Computed values

Compound; Symmetry; Theory; θD from the mean sound velocity [K]
Ta2W2Nb; C2/m, monoclinic; GGA-PBEsol; 263.8